Computed values

Compound & Space group & Functional & Remark & Electron band mass [m₀] \\
\hline
ordered ZnIn$_{0.5}$Ga$_{1.5}$O$_{4}$ & #166 & r²SCAN+D3(BJ)-ATM & - & 0.25 \\
Lu3ScC2Cl4 & Pm & MS-PBEl & doubtful & 0.51 \\
Te$_{4}$Sb$_{3}$AsI$_{4}$ & #8 & r²SCAN+D3(BJ) & - & 0.30 \\
MgAs4O8 & P-1 & r²SCAN & - & 0.93 \\
ordered Mg$_{2}$Sn$_{0.5}$Ge$_{0.5}$O$_{4}$ & #216 & PBEsol & - & 0.29 \\
RbPN$_{2}$ & #140 & PBEsol & - & 0.40 \\
Ba2ScFeO6 & Fm-3m & r²SCAN-L & not the ground state; doubtful: the gap is so narrow that the bands may be inverted & 0.86 \\
HgZn4S4Se & Imm2 & r²SCAN & - & 0.16 \\
ScK$_{2}$SbTeS$_{3}$ & #6 & HLE17 & doubtful & 0.58 \\
As$_{2}$SSe$_{2}$ & #12 & HSE06+D3(BJ) & - & 0.16 \\
KRb2CuO2 & I4/mmm & PBEsol & - & 1.23 \\
Pb$_{2}$ZnCaAs$_{4}$ & #82 & HSE06 & doubtful: the gap is so narrow that the bands may be inverted & 0.03 \\